Calculated properties

Calculations on cristobalite-type phosphoryl nitride (space group I212121, orthorhombic) (temperature: 300, mass of: O, mass: 64.0) with Boltzmann equation in the hybrid HSE06, with O's mass set to 64 yield an average κ_L at 300 K (HSE06 BTE, one element's mass modified) of 27.10 W/m-K, a largest eigenvalue of the κ_l tensor at 300 K (Peierls–Boltzmann equation, HSE06, mass of one species rescaled) of 33.09 W/m-K, a smallest eigenvalue of κ_lat (HSE06, phonon BTE, T = 300 K, one element's mass altered) of 23.61 W/m-K, a κ_L,max/κ_L,min at 300 K (HSE06 phonon BTE, mass of one element altered) of 1.40, an average κ_L without isotope scattering at 300 K (HSE06 BTE, one element's mass modified) of 27.16 W/m-K and an average fractional linewidth Γ/ω at T = 300 K from the HSE06 phonon BTE with a fictitious mass for one atomic species of 0.69 %.
With Boltzmann equation in the hybrid HSE06, with Y's mass set to 45, we obtain for CuYBaS3 (space group Cmcm, orthorhombic) (temperature: 300, mass of: Y, mass: 45.0) an average κ_L at 300 K (HSE06 BTE, one element's mass modified) of 2.31 W/m-K, a largest eigenvalue of the κ_l tensor at 300 K (Peierls–Boltzmann equation, HSE06, mass of one species rescaled) of 3.33 W/m-K, a smallest eigenvalue of κ_lat (HSE06, phonon BTE, T = 300 K, one element's mass altered) of 1.72 W/m-K, a κ_L,max/κ_L,min at 300 K (HSE06 phonon BTE, mass of one element altered) of 1.94, an average κ_L without isotope scattering at 300 K (HSE06 BTE, one element's mass modified) of 2.33 W/m-K and an average fractional linewidth Γ/ω at T = 300 K from the HSE06 phonon BTE with a fictitious mass for one atomic species of 2.71 %.
With Boltzmann equation in the hybrid HSE06, with Ge's mass set to 28.1, we obtain for Mg2GeO4 (space group Fd-3m) (temperature: 300, mass of: Ge, mass: 28.1) an average κ_L at 300 K (HSE06 BTE, one element's mass modified) of 38.50 W/m-K, a largest eigenvalue of the κ_l tensor at 300 K (Peierls–Boltzmann equation, HSE06, mass of one species rescaled) of 38.50 W/m-K, a smallest eigenvalue of κ_lat (HSE06, phonon BTE, T = 300 K, one element's mass altered) of 38.50 W/m-K, a κ_L,max/κ_L,min at 300 K (HSE06 phonon BTE, mass of one element altered) of 1.00, an average κ_L without isotope scattering at 300 K (HSE06 BTE, one element's mass modified) of 40.22 W/m-K and an average fractional linewidth Γ/ω at T = 300 K from the HSE06 phonon BTE with a fictitious mass for one atomic species of 0.81 %.
With Boltzmann equation in the hybrid HSE06, with Na's mass set to 2, we obtain for ZnNa2GeO4 (space group Pc, monoclinic) (temperature: 300, mass of: Na, mass: 2.0) an average κ_L at 300 K (HSE06 BTE, one element's mass modified) of 12.03 W/m-K, a largest eigenvalue of the κ_l tensor at 300 K (Peierls–Boltzmann equation, HSE06, mass of one species rescaled) of 13.08 W/m-K, a smallest eigenvalue of κ_lat (HSE06, phonon BTE, T = 300 K, one element's mass altered) of 10.41 W/m-K, a κ_L,max/κ_L,min at 300 K (HSE06 phonon BTE, mass of one element altered) of 1.26, an average κ_L without isotope scattering at 300 K (HSE06 BTE, one element's mass modified) of 12.31 W/m-K and an average fractional linewidth Γ/ω at T = 300 K from the HSE06 phonon BTE with a fictitious mass for one atomic species of 1.87 %.
With Boltzmann equation in the hybrid HSE06, with Mg's mass set to 112, we obtain for MgLu2Te4 (space group Fd-3m, cubic) (temperature: 300, mass of: Mg, mass: 112.0) an average κ_L at 300 K (HSE06 BTE, one element's mass modified) of 2.81 W/m-K, a largest eigenvalue of the κ_l tensor at 300 K (Peierls–Boltzmann equation, HSE06, mass of one species rescaled) of 2.81 W/m-K, a smallest eigenvalue of κ_lat (HSE06, phonon BTE, T = 300 K, one element's mass altered) of 2.81 W/m-K, a κ_L,max/κ_L,min at 300 K (HSE06 phonon BTE, mass of one element altered) of 1.00, an average κ_L without isotope scattering at 300 K (HSE06 BTE, one element's mass modified) of 2.83 W/m-K and an average fractional linewidth Γ/ω at T = 300 K from the HSE06 phonon BTE with a fictitious mass for one atomic species of 1.45 %.
With Boltzmann equation in the hybrid HSE06, with Be's mass set to 24.3, we obtain for B3 beryllium telluride (temperature: 300, mass of: Be, mass: 24.3) an average κ_L at 300 K (HSE06 BTE, one element's mass modified) of 86.46 W/m-K, a largest eigenvalue of the κ_l tensor at 300 K (Peierls–Boltzmann equation, HSE06, mass of one species rescaled) of 86.46 W/m-K, a smallest eigenvalue of κ_lat (HSE06, phonon BTE, T = 300 K, one element's mass altered) of 86.46 W/m-K, a κ_L,max/κ_L,min at 300 K (HSE06 phonon BTE, mass of one element altered) of 1.00, an average κ_L without isotope scattering at 300 K (HSE06 BTE, one element's mass modified) of 144.20 W/m-K and an average fractional linewidth Γ/ω at T = 300 K from the HSE06 phonon BTE with a fictitious mass for one atomic species of 0.20 %.
With Boltzmann equation in the hybrid HSE06, with Ge's mass set to 28.1, we obtain for AlGeO3 (space group P-31m, trigonal) (temperature: 300, mass of: Ge, mass: 28.1) an average κ_L at 300 K (HSE06 BTE, one element's mass modified) of 58.49 W/m-K, a largest eigenvalue of the κ_l tensor at 300 K (Peierls–Boltzmann equation, HSE06, mass of one species rescaled) of 70.71 W/m-K, a smallest eigenvalue of κ_lat (HSE06, phonon BTE, T = 300 K, one element's mass altered) of 34.05 W/m-K, a κ_L,max/κ_L,min at 300 K (HSE06 phonon BTE, mass of one element altered) of 2.08, an average κ_L without isotope scattering at 300 K (HSE06 BTE, one element's mass modified) of 59.19 W/m-K and an average fractional linewidth Γ/ω at T = 300 K from the HSE06 phonon BTE with a fictitious mass for one atomic species of 0.61 %.
With Boltzmann equation in the hybrid HSE06, with In's mass set to 300, we obtain for InMg2N (space group P63/mmc, hexagonal) (temperature: 300, mass of: In, mass: 300.0) (remark: without scattering by electrons; metallic, and in good metals electrons carry most of the heat; the lattice part leaves out scattering by electrons, so may be too high) an average κ_L at 300 K (HSE06 BTE, one element's mass modified) of 7.54 W/m-K, a largest eigenvalue of the κ_l tensor at 300 K (Peierls–Boltzmann equation, HSE06, mass of one species rescaled) of 10.37 W/m-K, a smallest eigenvalue of κ_lat (HSE06, phonon BTE, T = 300 K, one element's mass altered) of 1.86 W/m-K, a κ_L,max/κ_L,min at 300 K (HSE06 phonon BTE, mass of one element altered) of 5.58, an average κ_L without isotope scattering at 300 K (HSE06 BTE, one element's mass modified) of 7.95 W/m-K and a κ_L along a at 300 K (HSE06 BTE, one element's mass changed) of 10.37 W/m-K.
Calculations on vanadium(II) oxide (VO) (space group Pmmn, orthorhombic) (temperature: 300, grain: 20, mass of: O, mass: 4.0) with Boltzmann equation in the hybrid HSE06, with O's mass set to 4 (remark: without scattering by spins) yield an average κ_L at 300 K (HSE06 BTE, one element's mass modified) of 117.81 W/m-K, a largest eigenvalue of the κ_l tensor at 300 K (Peierls–Boltzmann equation, HSE06, mass of one species rescaled) of 146.51 W/m-K, a smallest eigenvalue of κ_lat (HSE06, phonon BTE, T = 300 K, one element's mass altered) of 86.48 W/m-K, a κ_L,max/κ_L,min at 300 K (HSE06 phonon BTE, mass of one element altered) of 1.69, an average κ_L without isotope scattering at 300 K (HSE06 BTE, one element's mass modified) of 117.95 W/m-K and a κ_L along a at 300 K (HSE06 BTE, one element's mass changed) of 146.51 W/m-K.
With Boltzmann equation in the hybrid HSE06, with K's mass set to 133, we obtain for InNaK2Sb2 (space group Cmce, orthorhombic) (temperature: 300, mass of: K, mass: 133.0) an average κ_L at 300 K (HSE06 BTE, one element's mass modified) of 0.94 W/m-K, a largest eigenvalue of the κ_l tensor at 300 K (Peierls–Boltzmann equation, HSE06, mass of one species rescaled) of 1.15 W/m-K, a smallest eigenvalue of κ_lat (HSE06, phonon BTE, T = 300 K, one element's mass altered) of 0.57 W/m-K, a κ_L,max/κ_L,min at 300 K (HSE06 phonon BTE, mass of one element altered) of 2.01, an average κ_L without isotope scattering at 300 K (HSE06 BTE, one element's mass modified) of 0.94 W/m-K and an average fractional linewidth Γ/ω at T = 300 K from the HSE06 phonon BTE with a fictitious mass for one atomic species of 2.19 %.
With Boltzmann equation in the hybrid HSE06, with Zn's mass set to 200.6, we obtain for ZnMg3Te4 (space group P-43m, cubic) (temperature: 300, grain: 20, mass of: Zn, mass: 200.6) an average κ_L at 300 K (HSE06 BTE, one element's mass modified) of 6.18 W/m-K, a largest eigenvalue of the κ_l tensor at 300 K (Peierls–Boltzmann equation, HSE06, mass of one species rescaled) of 6.18 W/m-K, a smallest eigenvalue of κ_lat (HSE06, phonon BTE, T = 300 K, one element's mass altered) of 6.18 W/m-K, a κ_L,max/κ_L,min at 300 K (HSE06 phonon BTE, mass of one element altered) of 1.00, an average κ_L without isotope scattering at 300 K (HSE06 BTE, one element's mass modified) of 6.55 W/m-K and an average fractional linewidth Γ/ω at T = 300 K from the HSE06 phonon BTE with a fictitious mass for one atomic species of 0.93 %.
With Boltzmann equation in the hybrid HSE06, with Na's mass set to 133, we obtain for NaCu3O2 (space group Ibam) (temperature: 300, mass of: Na, mass: 133.0) an average κ_L at 300 K (HSE06 BTE, one element's mass modified) of 4.27 W/m-K, a largest eigenvalue of the κ_l tensor at 300 K (Peierls–Boltzmann equation, HSE06, mass of one species rescaled) of 4.96 W/m-K, a smallest eigenvalue of κ_lat (HSE06, phonon BTE, T = 300 K, one element's mass altered) of 3.15 W/m-K, a κ_L,max/κ_L,min at 300 K (HSE06 phonon BTE, mass of one element altered) of 1.57, an average κ_L without isotope scattering at 300 K (HSE06 BTE, one element's mass modified) of 4.30 W/m-K and an average fractional linewidth Γ/ω at T = 300 K from the HSE06 phonon BTE with a fictitious mass for one atomic species of 1.73 %.
Calculations on GaBiTeO6 (space group P312, trigonal) (temperature: 300, mass of: Bi, mass: 40.0) with Boltzmann equation in the hybrid HSE06, with Bi's mass set to 40 yield an average κ_L at 300 K (HSE06 BTE, one element's mass modified) of 6.69 W/m-K, a largest eigenvalue of the κ_l tensor at 300 K (Peierls–Boltzmann equation, HSE06, mass of one species rescaled) of 7.27 W/m-K, a smallest eigenvalue of κ_lat (HSE06, phonon BTE, T = 300 K, one element's mass altered) of 5.53 W/m-K, a κ_L,max/κ_L,min at 300 K (HSE06 phonon BTE, mass of one element altered) of 1.31, an average κ_L without isotope scattering at 300 K (HSE06 BTE, one element's mass modified) of 6.73 W/m-K and an average fractional linewidth Γ/ω at T = 300 K from the HSE06 phonon BTE with a fictitious mass for one atomic species of 1.86 %.
With Boltzmann equation in the hybrid HSE06, with Zn's mass set to 24.3, we obtain for ZnMg2As2 (space group P3m1, trigonal) (temperature: 300, mass of: Zn, mass: 24.3) an average κ_L at 300 K (HSE06 BTE, one element's mass modified) of 1.90 W/m-K, a largest eigenvalue of the κ_l tensor at 300 K (Peierls–Boltzmann equation, HSE06, mass of one species rescaled) of 2.11 W/m-K, a smallest eigenvalue of κ_lat (HSE06, phonon BTE, T = 300 K, one element's mass altered) of 1.49 W/m-K, a κ_L,max/κ_L,min at 300 K (HSE06 phonon BTE, mass of one element altered) of 1.42, an average κ_L without isotope scattering at 300 K (HSE06 BTE, one element's mass modified) of 1.92 W/m-K and an average fractional linewidth Γ/ω at T = 300 K from the HSE06 phonon BTE with a fictitious mass for one atomic species of 4.62 %.
With Boltzmann equation in the hybrid HSE06, with Ge's mass set to 24.3, we obtain for SnMg2GeN4 (space group Pc, monoclinic) (temperature: 300, grain: 20, mass of: Ge, mass: 24.3) an average κ_L at 300 K (HSE06 BTE, one element's mass modified) of 43.18 W/m-K, a largest eigenvalue of the κ_l tensor at 300 K (Peierls–Boltzmann equation, HSE06, mass of one species rescaled) of 44.75 W/m-K, a smallest eigenvalue of κ_lat (HSE06, phonon BTE, T = 300 K, one element's mass altered) of 42.09 W/m-K, a κ_L,max/κ_L,min at 300 K (HSE06 phonon BTE, mass of one element altered) of 1.06, an average κ_L without isotope scattering at 300 K (HSE06 BTE, one element's mass modified) of 46.46 W/m-K and an average fractional linewidth Γ/ω at T = 300 K from the HSE06 phonon BTE with a fictitious mass for one atomic species of 0.39 %.
Calculations on SnMgP2 (space group I-42d, tetragonal) (temperature: 300, mass of: Mg, mass: 118.7) with Boltzmann equation in the hybrid HSE06, with Mg's mass set to 118.7 yield an average κ_L at 300 K (HSE06 BTE, one element's mass modified) of 25.05 W/m-K, a largest eigenvalue of the κ_l tensor at 300 K (Peierls–Boltzmann equation, HSE06, mass of one species rescaled) of 26.70 W/m-K, a smallest eigenvalue of κ_lat (HSE06, phonon BTE, T = 300 K, one element's mass altered) of 24.23 W/m-K, a κ_L,max/κ_L,min at 300 K (HSE06 phonon BTE, mass of one element altered) of 1.10, an average κ_L without isotope scattering at 300 K (HSE06 BTE, one element's mass modified) of 27.83 W/m-K and an average fractional linewidth Γ/ω at T = 300 K from the HSE06 phonon BTE with a fictitious mass for one atomic species of 0.38 %.